Simulation summary

compound & symmetry & case & functional & polycrystalline shear wave velocity [km s⁻¹] & elastic-constant Debye temperature T_D [K] \\
\hline
ScMn2AlC & P4/mmm & spins ferromagnetic & DFT (PBEsol) & 4.139 & 589.0 \\
ordered AlAs0.75Sb0.25 & Pmm2, no. 25 & - & DFT (PBEsol) & 3.062 & 349.8 \\
SrHgPCl & Pmm2, no. 25 & - & DFT (PBE) & 1.470 & 158.1 \\
tetragonal lanthanum oxyfluoride & P4/nmm, no. 129 & - & DFT (PBE) & 2.820 & 369.8 \\